First-principles data

Calculations on BaSn$_{3}$O$_{4}$ (space group P$\bar{6}$2c, #190) with HSE06 yield an enthalpy of formation of -1.69 eV per atom.

With r²SCAN, we obtain for Ba6MoWO12 (space group R-3) a mean atomic volume of 18.5 Å³/atom.

With PBEsol, we obtain for RbCdBiCl6 (space group P312) (remark: doubtful) a directionally averaged hole effective mass (harmonic mean) of 8.678 m_0.

Calculations on Sr$_{2}$CuNiGeSi (space group Pmm2, #25) with PBEsol (remark: doubtful: it relaxed to a cell whose proportions differ from the given one's by over 8%) yield a density of states within about 0.4 eV of the Fermi energy of 0.608 states/eV per atom and an excess enthalpy over a mechanical mixture of P4mm Sr$_{2}$Ni$_{2}$GeSi and P4mm Sr$_{2}$Cu$_{2}$GeSi of 19.91 meV/atom.